formula	symmetry	system	method	remark	result
monoclinic ordered Zr0.5Ti0.5SeTe	Pm	2D sheet, 2-layer slab	optB88-vdW	doubtful	mean density of states in a window of roughly ±0.2 eV centred on E_F 0.294 states/eV per atom
orthorhombic CaGe	Cmcm	(001) surface, 3.9 Å thick film	r2SCAN meta-GGA	-	mean density of states in a window of roughly ±0.2 eV centred on E_F 1.090 states/eV per atom
beta-Hg	-	(001) surface, 13.3 Å thick film	DFT (PBEsol)	-	mean density of states in a window of roughly ±0.2 eV centred on E_F 0.244 states/eV per atom
tetragonal B2CNi2Y	I4/mmm	-	DFT-LDA	-	mean density of states in a window of roughly ±0.2 eV centred on E_F 0.447 states/eV per atom
Hf2CSi	Pmn21	(100) surface, 9.6 Å film	DFT (PBE)	-	mean density of states in a window of roughly ±0.2 eV centred on E_F 0.379 states/eV per atom
O2Ru	-	slab model of the (100) surface, ca. 9 Å thick, outermost oxygen exchanged for sulfur	DFT (PBEsol)	-	mean density of states in a window of roughly ±0.2 eV centred on E_F 0.681 states/eV per atom
orthorhombic IrPdSi2	Pmn21	(010) surface, 10.8 Å thick film	DFT (PBEsol)	-	mean density of states in a window of roughly ±0.2 eV centred on E_F 0.551 states/eV per atom
rock-salt CrN	Fm-3m	(110) surface, 7.2 Å film	DFT (PBEsol)	not the ground state; doubtful: the cells may be in different spin or electronic states, so their differences needn't come from the stated change	mean density of states in a window of roughly ±0.2 eV centred on E_F 0.926 states/eV per atom; spin polarization near E_F 27.65 %; maximum atom-resolved spin moment 2.161 μB
rhombohedral CNZr2	R-3m	(11-20) surface, 4.9 Å thick film	r2SCAN meta-GGA	-	mean density of states in a window of roughly ±0.2 eV centred on E_F 0.355 states/eV per atom
antifluorite Mg2Sn	-	(110) surface, 7.1 Å thick film	DFT (PBEsol)	doubtful	mean density of states in a window of roughly ±0.2 eV centred on E_F 0.219 states/eV per atom
orthorhombic CoNiRu2	Pmmm	(110) surface, 8.4 Å thick film	DFT (PBE)	-	mean density of states in a window of roughly ±0.2 eV centred on E_F 1.358 states/eV per atom; spin polarization near E_F -4.13 %; maximum atom-resolved spin moment 1.312 μB
AlAu2	-	slab model of the (001) surface, slab thickness of about 9 Å	DFT (PBEsol)	-	mean density of states in a window of roughly ±0.2 eV centred on E_F 0.312 states/eV per atom
hcp Hf	P63/mmc	(0001) surface, 17.7 Å film	DFT (PBEsol)	-	mean density of states in a window of roughly ±0.2 eV centred on E_F 1.066 states/eV per atom
Fe2Ni3	-	slab model of the (100) surface, thickness ≈ 7 Å, indexed as {211} in the underlying cubic cell	DFT (PBE)	-	mean density of states in a window of roughly ±0.2 eV centred on E_F 1.127 states/eV per atom; spin polarization near E_F -71.77 %; maximum atom-resolved spin moment 2.834 μB
rhombohedral CuSTeZn	R3m	-	r2SCAN meta-GGA	-	mean density of states in a window of roughly ±0.2 eV centred on E_F 0.390 states/eV per atom; average Fermi velocity 4.769 10⁵ m/s
monoclinic Ag2CdSn	P21/m	(010) surface, 4.8 Å thick film	DFT (PBE)	doubtful	mean density of states in a window of roughly ±0.2 eV centred on E_F 0.420 states/eV per atom
TiZr2N3	P-3m1	-	DFT (PBE)	-	mean density of states in a window of roughly ±0.2 eV centred on E_F 0.357 states/eV per atom
Cu6Ni	-	slab model of the (001) surface, slab thickness ca. 8 Å, Miller indices {311} in the underlying cubic lattice, Ag substitution at the outermost Cu positions	DFT-LDA	-	mean density of states in a window of roughly ±0.2 eV centred on E_F 0.394 states/eV per atom
trigonal AuNiSn2	P-3m1	-	RPBE	-	mean density of states in a window of roughly ±0.2 eV centred on E_F 0.471 states/eV per atom; average Fermi velocity 7.146 10⁵ m/s
delta′-NNb	P63/mmc	-	revPBE	-	mean density of states in a window of roughly ±0.2 eV centred on E_F 0.202 states/eV per atom; average Fermi velocity 4.583 10⁵ m/s
RuCuAl2	P4/mmm	-	r2SCAN meta-GGA	-	mean density of states in a window of roughly ±0.2 eV centred on E_F 0.280 states/eV per atom; average Fermi velocity 6.986 10⁵ m/s
CoAl4	R-3m	(10-11) surface, 9.8 Å film	DFT (PBE)	-	mean density of states in a window of roughly ±0.2 eV centred on E_F 0.608 states/eV per atom; spin polarization near E_F -5.22 %; maximum atom-resolved spin moment 0.749 μB
monoclinic NiPdSi2	P21/m	-	DFT (PBEsol)	-	mean density of states in a window of roughly ±0.2 eV centred on E_F 0.309 states/eV per atom
TiNbRu4Al2	R-3m	(10-10) surface, 5.0 Å film	r2SCAN meta-GGA	-	mean density of states in a window of roughly ±0.2 eV centred on E_F 0.691 states/eV per atom